[DFT-r2SCAN] Na2O2 in P-62m, (10-10) surface, ending in Na over 2 O, Na and Na2O2: outward displacement of the outermost Na atoms relative to the slab centre = -0.09 angstrom
[DFT-r2SCAN] Cu3V1.5P0.5O8 in P-1, substitutionally disordered alloy: mean V–O NN distance = 1.72 angstrom, mean P–O NN distance = 1.55 angstrom
[r²SCAN with HSE06 band edges] GaMg2SbN4 in Pmn2_1, substitutional C impurity at the N site, at (0.25, 0.18, 0.61) on the 4b Wyckoff position: number of unpaired electrons per defect of charge +2 = 1, number of unpaired electrons per defect of charge +1 = 0.00, number of unpaired electrons per defect of charge 0 = 1, number of unpaired electrons per defect of charge -1 = 0.00
[DFT-r2SCAN] Ba2Pt2Ag in Immm, (101) surface, ending in Ba over 2 Pt: vacuum work function = 1.85 eV
[r²SCAN+rVV10] Sr2SeS in P4/mmm, (001) face, SrSe termination above SrS, from the bulk band edges: E_vac − E_CBM = 2.43 eV
[DD-RSH-CAM] laurite (RuS2), missing S atom: (+2/+1) CTL above the VBM = 0.41 eV, (+2/+1) CTL below the CBM = 1.23 eV, (+1/0) CTL above the VBM = 0.62 eV, (+1/0) CTL below the CBM = 1.03 eV
[DFT-r2SCAN] Cd2Ge2AsP3 in C2, (001) surface, ending in half a plane of As over Cd: surface energy per unit area = 0.75 J/m2
[DFT-r2SCAN] Ti4CO in I4_1md, (101) face, Ti termination above Ti2C, Ti and C: vacuum work function = 4.34 eV
[r²SCAN+rVV10] SnP2O3Cl8 in P-1, (001) face, a half layer of Cl termination above a half layer of Cl and P, from the bulk band edges: VBM depth below vacuum = 7.29 eV
[r²SCAN with HSE06 band edges] BaAlBO3F2 in P-62c, substitutional Si impurity at the B site: (+1/-1) CTL above the VBM = 6.13 eV, (+1/-1) CTL below the CBM = 2.18 eV, (-1/-2) CTL above the VBM = 7.86 eV, (-1/-2) CTL below the CBM = 0.44 eV, (-2/-3) CTL above the VBM = 7.89 eV, (-2/-3) CTL below the CBM = 0.41 eV
[r²SCAN with HSE06 band edges] CdZn4Se4S in Imm2, S vacancy (remark: further charges may be stable): ZPL position for hole capture by a center of charge +1 = 1.24 eV, relaxation energy E_rel (hole capture, initial charge +1) = 1.23 eV, average phonon energy for hole capture in charge state +1 = 9 meV, lower limit of the Huang-Rhys parameter for hole capture at q = +1 = 139.7, ΔEb (classical, nonradiative hole capture, q = +1) = 0.00 eV
[r²SCAN with HSE06 band edges] stetindite (CeSiO4), substitutional Cl impurity at the O site (remark: further charges may be stable): ZPL position for hole capture by a center of charge 0 = 2.51 eV, relaxation energy E_rel (hole capture, initial charge 0) = 0.52 eV, average phonon energy for hole capture in charge state 0 = 77 meV, lower limit of the Huang-Rhys parameter for hole capture at q = 0 = 6.7, ΔEb (classical, nonradiative hole capture, q = 0) = 1.92 eV, emission peak energy for radiative hole capture in charge state 0 = 1.99 eV
[r²SCAN with HSE06 band edges] ZrHfO4 in P2_1, substitutional Y impurity at the Hf site: number of unpaired electrons per defect of charge +1 = 0.00, number of unpaired electrons per defect of charge 0 = 1, number of unpaired electrons per defect of charge -1 = 0.00
[DFT-HSE06] CuxAg1−xInTe2 (x = 0.1) in I-42d, substitutionally disordered alloy: calculated bandgap = 0.99 eV
[r²SCAN with HSE06 band edges] Zr3O3N2 in Cmcm, C on O's site, site 4c at 0 0.75 0.25, in the growth that favours it most (remark: further charges may be stable): ΔHf (EF = E_VBM + Eg/2) = 3.46 eV
[DFT-HSE06] fluorite-type CaF2, migration of the Ag interstitial, q = 0, unpaired electrons: 1: 3D migration barrier = 0.98 eV
[r²SCAN+rVV10] Bi3SbS6 in P2_1/m, (10-1) face, S termination above Bi, from the bulk band edges: E_vac − E_CBM = 4.47 eV
[r²SCAN+rVV10 with HSE06 band edges] AgRb2As3Se6 in P2_1/c, missing Ag atom (remark: further charges may be stable): zero-phonon energy for electron capture at a centre of charge 0 = 1.56 eV, E_rel (e⁻ capture at q = 0) = 0.51 eV, mean phonon energy ħω for electron capture at q = 0 = 15 meV, lower-bound estimate of the Huang–Rhys parameter S for electron trapping in charge state 0 = 34.0, classical electron capture barrier for charge state 0 = 0.54 eV, PL band maximum ħω_max for radiative capture of a CBM electron in charge state 0 = 1.05 eV
[DFT-r2SCAN] HfCaO3 in R-3, neutral missing Hf atom, Hf-rich conditions: defect formation enthalpy ΔHf = 16.10 eV
[DFT-HSE06] BaZnBO3F in P-6, (11-22) face, O termination above O and BaZnBF, from the bulk band edges: E_vac − E_CBM = 1.31 eV
[DFT-r2SCAN] Ti2Hf2N3 in C2/m, (001) face, Ti termination above N: surface energy per unit area = 2.18 J/m2
[r²SCAN+rVV10] CuSiO3 in Pmma, (001) face, O (out of SiO) termination above Si (out of SiO) and 2 O, from the bulk band edges: E_vac − E_CBM = 5.12 eV
[DFT-r2SCAN] alpha-quartz GeO2 in P3_121, substitutional Y impurity at the Ge site adjacent to interstitial H (remark: the host may rearrange around Y_Ge–H_i(-2); at or just beyond a band edge in HSE06): (0/-2) CTL above the VBM = 4.47 eV
[r²SCAN with HSE06 band edges] PtCs2C2 in P-3m1, missing Cs atom, growth conditions most conducive to defect formation: formation energy in the 0 charge state with the Fermi level at the valence band maximum = 2.09 eV, formation energy in the -1 charge state with the Fermi level at the valence band maximum = 2.14 eV